DFT results

24R-SiC (R3m), -0.5% biaxial strain in the (0001) plane | Tersoff (force field) | energy relative to the unstrained structure 0.968 meV atom⁻¹ | mean in-plane stress (negative in compression) -3.022 GPa
InGa2N3 (Cm), -3% biaxial strain in the (001) plane | PET-OMAD-S (machine-learned potential) | energy relative to the unstrained structure 20.27 meV atom⁻¹ | mean in-plane stress (negative in compression) -8.900 GPa
CuInSn2P4 (I-4), +2.4% uniaxial strain along [001] | PBE | energy relative to the unstrained structure 2.749 meV atom⁻¹ | longitudinal stress in uniaxial tension (+) or compression (−) 1.559 GPa
ordered Hf0.25Zr0.75 (#194), biaxially strained by -1.6% in the (0001) plane | PET-OMAD-S (machine-learned potential) | energy relative to the unstrained structure 5.226 meV atom⁻¹ | mean in-plane stress (negative in compression) -2.321 GPa
LaAsTe (#62), biaxially strained by +2.4% in the (001) plane | PET-OMat-S (machine-learned potential) | energy relative to the unstrained structure 11.99 meV atom⁻¹ | mean in-plane stress (negative in compression) 2.627 GPa
wurtzite BeSe (P63mc), +3% biaxial strain in the (0001) plane | GFN1-xTB (tight binding) | energy relative to the unstrained structure 20.30 meV atom⁻¹ | mean in-plane stress (negative in compression) 5.981 GPa
TiSi2O6 (#5), biaxially strained by -1.5% in the (001) plane | rigid-ion Morse (force field) | energy relative to the unstrained structure 1.367 meV atom⁻¹ | mean in-plane stress (negative in compression) -1.067 GPa
Ga2AlP3 (#21), biaxially strained by -3% in the (010) plane | GFN1-xTB (tight binding) | energy relative to the unstrained structure 14.08 meV atom⁻¹ | mean in-plane stress (negative in compression) -3.538 GPa
ordered Ba0.5Sr0.5ZrO3 (#25), +2.4% uniaxial strain parallel to [001] | LDA | energy relative to the unstrained structure 4.801 meV atom⁻¹ | longitudinal stress in uniaxial tension (+) or compression (−) 4.300 GPa
ZrTi2N3 (#71), biaxially strained by -1% in the (001) plane | MACE-MPA-0 (machine-learned potential) | energy relative to the unstrained structure 2.950 meV atom⁻¹ | mean in-plane stress (negative in compression) -4.535 GPa
MgCoO2 (#47), ε_biax = +2% in the (100) plane, all other strains zero | PET-OMat-S (machine-learned potential) | energy relative to the unstrained structure 8.560 meV atom⁻¹ | mean in-plane stress (negative in compression) 6.772 GPa
ordered AlTe0.25Se0.5S0.25 (#156), +0.8% uniaxial strain parallel to [1-100] | SevenNet-l3i5+D3(BJ) (machine-learned potential) | energy relative to the unstrained structure 0.324 meV atom⁻¹ | longitudinal stress in uniaxial tension (+) or compression (−) 0.491 GPa
Zr2NbRu3Si3 (#38), -3% uniaxial strain parallel to [010] | PET-OMAD-S (machine-learned potential) | energy relative to the unstrained structure 10.36 meV atom⁻¹ | longitudinal stress in uniaxial tension (+) or compression (−) -7.470 GPa
CdHg2Te3 (Imm2), -1% biaxial strain in the (010) plane | Stillinger-Weber (force field) | energy relative to the unstrained structure 1.455 meV atom⁻¹ | mean in-plane stress (negative in compression) -0.690 GPa
ordered W0.375Mo0.625N (#8), biaxially strained by +1% in the (001) plane | PET-OMat-S (machine-learned potential) | energy relative to the unstrained structure 2.937 meV atom⁻¹ | mean in-plane stress (negative in compression) 4.718 GPa
rutile titania (#136), -0.8% uniaxial strain parallel to [001] | PET-OMat-S (machine-learned potential) | energy relative to the unstrained structure 0.755 meV atom⁻¹ | longitudinal stress in uniaxial tension (+) or compression (−) -2.906 GPa